Simulation summary

Compound  Space group  Functional  Remark  Result
monoclinic Ti$_2$SrO$_5$  C2  r2SCAN shifted to the HSE06 gap  -  zero-frequency electronic refractive index 2.13; high-frequency dielectric constant ε$_∞$ 4.52; index of refraction at 589 nm 2.19; static electronic birefringence 0.025; Δn at 589 nm 0.035; Abbe coefficient 25
Zr3CN2  P-3m1  r²SCAN  -  ε$_1$ at 633 nm -5.3; Im(ε) at 633 nm 2.0
tetragonal Au$_3$CuBa$_2$Sb$_4$  P$\bar{4}$m2  r2SCAN+rVV10  -  400–700 nm absorption cross section per volume of a sphere in water in the small-particle limit 15 μm²/μm³; 700–1350 nm absorption cross section per volume of a sphere in water in the small-particle limit 8.5 μm²/μm³
tetragonal Mo$_2$PaAcO$_8$  I$\bar{4}$  r2SCAN+U  -  ab-plane effective electron mass 4.7 m_e; effective mass of electrons along the crystallographic c axis 8.6 m_e
hexagonal Ni$_5$Lu  P6/mmm  r²SCAN  -  width of the hyperbolic region 0.00 eV; mean ε2 over 800–2500 nm (interband only, no Drude term) 46
tetragonal SnRu$_5$Y$_2$Si$_2$  P4/mbm  r²SCAN  -  elastic constant C$_{11}$ 287 GPa; elastic constant C$_{12}$ 138 GPa; elastic constant C$_{13}$ 109 GPa; elastic constant C$_{33}$ 325 GPa; elastic constant C$_{44}$ 88.5 GPa; elastic constant C$_{66}$ 108 GPa
cubic AuLi$_2$Sb  F$\bar{4}$3m  r²SCAN  -  average Li Bader charge 0.88 e; average Au Bader charge -1.11 e; average Sb Bader charge -0.64 e
BaNb2V2O11  R-3m  r²SCAN  -  G 41.9 GPa; E-modulus 109 GPa; ν 0.30; crystallographic density D$_x$ 3.96 g cm⁻³; inverse volume compressibility 89.5 GPa; A^U 0.50
triclinic CrCdLi$_2$Cl$_6$  P1  r2SCAN+U shifted to the HSE06 gap  -  zero-frequency electronic refractive index 1.77; high-frequency dielectric constant ε$_∞$ 3.14; index of refraction at 589 nm 1.80; static electronic birefringence 0.033; Δn at 589 nm 0.038; Abbe coefficient 36
NiP3O9  P-1  r2SCAN+U  -  ΔE$_{hull}$ 90 meV per atom; crystallographic density D$_x$ 3.08 g cm⁻³
La6MnTe2  P-62m  r2SCAN+rVV10  -  resistivity × MFP, worst axis 39.5 ×10⁻¹⁶ Ω m²; transport spin polarization P$_t$ -41 %
cubic Al$_3$Ti  -  r²SCAN  -  3d orbital population per Ti atom (occupied states) 3.2; centre of gravity of the occupied Ti 3d states with respect to the Fermi energy -2.14 eV; 3p orbital population per Al atom (occupied states) 2.2; centre of gravity of the occupied Al 3p states with respect to the Fermi energy -4.29 eV
monoclinic GaNi$_2$Mg$_3$La$_2$  Cm  r²SCAN  -  4s orbital population per Ga atom (occupied states) 1.3; centre of gravity of the occupied Ga 4s states with respect to the Fermi energy -6.43 eV; 4p orbital population per Ga atom (occupied states) 2.7; centre of gravity of the occupied Ga 4p states with respect to the Fermi energy -2.25 eV
cubic PtNi$_6$Sb  Fm$\bar{3}$m  r²SCAN  -  mean atomic spin moment of nickel including its induced spin density 0.56 Bohr magnetons; mean atomic spin moment of platinum including its induced spin density 0.25 Bohr magnetons
triclinic CuAgCaF$_6$  P$\bar{1}$  r2SCAN+U  -  absolute value of eQV_zz/h at the copper nucleus 112 MHz; highest ν$_{NQR}$(Cu) 56.0 MHz
La3HfN4  Pmn21  r²SCAN  -  hafnium electric field gradient (V$_{zz}$) 17.3 ×10²¹ V/m²; EFG asymmetry parameter η at the Hf site 0.11; absolute value of eQV_zz/h at the hafnium nucleus 1410 MHz; highest ν$_{NQR}$(Hf) 302 MHz
Rb2HgTeS  P21/m  r2SCAN+rVV10  -  conduction-band density-of-states effective mass 0.33 m_e; effective density of states in the conduction band at 300 K 4.8e+18 per cm³; energy offset of the second conduction band from the first 0.30 eV; valence-band hole effective mass 0.56 m_e; DOS effective mass m*$_{DOS}$ (holes) 1.3 m_e; effective valence band density of states (300 K) 3.6e+19 per cm³
C14H16CuN6S2  Cmc21  r2SCAN+rVV10 shifted to the HSE06 gap  -  refractive index n$_a$ at 589 nm 1.88; refractive index n$_b$ at 589 nm 1.82; refractive index along the c axis at 589 nm 1.75
orthorhombic CoMg$_2$H$_4$  Cmcm  r²SCAN  -  ΔE$_{hull}$ 37 meV per atom; cohesive energy 2.74 eV/atom; crystallographic density D$_x$ 2.88 g cm⁻³
rhombohedral Cu$_3$Na$_3$P$_2$  R$\bar{3}$m  r²SCAN  -  ab-plane effective electron mass 0.21 m_e; effective mass of electrons along the crystallographic c axis 0.91 m_e
Y8ZnP3Te4  R-3m  r2SCAN+rVV10  -  resistivity × MFP, worst axis 43.4 ×10⁻¹⁶ Ω m²
orthorhombic La$_4$GeBiN  Cmcm  r2SCAN+rVV10  metallic, and in good metals electrons carry most of the heat  K/G 2.38; v$_l$ 3.78 km/s; shear wave velocity 1.96 km/s; average elastic wave velocity v$_m$ 2.20 km/s; Debye temperature 213 K; minimum lattice contribution to the thermal conductivity 0.45 W/mK
TiV5W6  Immm  r²SCAN  -  mean ε2 over 800–2500 nm (interband only, no Drude term) 24
tetragonal MoPaTbO$_6$  P4$_2$nm  r²SCAN  -  formation enthalpy -3.19 eV/atom